When PbSi$_4$CGe$_4$ in Imm2, no. 44 is calculated with LDA, the calculated band gap is 0.00 eV. When ThNi2 in Fd-3m is calculated with SevenNet-0 (machine-learned potential), the Hill shear modulus is 10.50 GPa, the VRH Young's modulus is 30.66 GPa, the C$_{11}$ is 136.0 GPa, the C$_{12}$ is 121.3 GPa, the C$_{44}$ is 13.32 GPa and the ν$_H$ is 0.460. In experiments on unstrained TiO2 (anatase, I41/amd), the smallest direct gap is 3.5 eV. When titanium(IV) oxide in P4$_2$/nmc, no. 137 (cell parameters taken from HfO$_2$) is calculated with GW (G₀W₀@LDA), the calculated lowest direct band-gap energy E$_{dir}$ is 3.255 eV. When Sr$_2$ZrSnO$_6$ (strontium zirconium tin oxide) in I4/m, no. 87 is calculated with PBE0@PBE, the calculated lowest direct band-gap energy E$_{dir}$ is 6.444 eV.